DFT results

Compound, Space group, Case, Method, Remark, Ionization energy [eV]
lithium nickel orthosilicate (Li2NiSiO4), "Pmn2_1, No. 31", (010) surface, r2SCAN meta-GGA, -, 4.94
Cd3ZnS4, I-42m, (102) surface, r2SCAN+rVV10, -, 6.28
CN(0001) slab, "R-3m, No. 166", -, r2SCAN meta-GGA, -, 6.46
CdHg2Te2S(100) slab, "Cmc2_1, No. 36", -, r2SCAN+rVV10, -, 5.54
RhDyO3(121) slab, "Pnma, No. 62", -, r2SCAN meta-GGA, 4f levels left out, 5.14
Cu3Er2RbSe5(130) slab, "Cmcm, No. 63", -, r2SCAN meta-GGA, 4f levels left out, 4.30
SrLi2I4(110) slab, "Cmmm, No. 65", -, r2SCAN+rVV10, -, 6.17
La3BiO6, Ibca, (111) surface, r2SCAN meta-GGA, -, 4.75
Bi4As2Se3, P-3m1, (0001) surface, r2SCAN meta-GGA, -, 5.86
YSiTe3(0001) slab, "P-31m, No. 162", -, r2SCAN+rVV10, -, 5.93
SnBeNa2S4(100) slab, "I-4, No. 82", -, r2SCAN meta-GGA, -, 6.43
ordered Hg0.5Zn0.5S(102) slab, "I-42d, No. 122", -, r2SCAN meta-GGA, -, 6.05
IrSc7La8O24(021) slab, "P-1, No. 2", -, r2SCAN meta-GGA, -, 4.47
2H-AuAlO2, P63/mmc, (10-10) surface, r2SCAN+U+rVV10, -, 4.78
tetradymite (Bi2Te2S), R-3m, (0001) surface, r2SCAN+D4, -, 5.50
SnAg3Te4(100) slab, "I-42m, No. 121", -, r2SCAN+rVV10, -, 4.76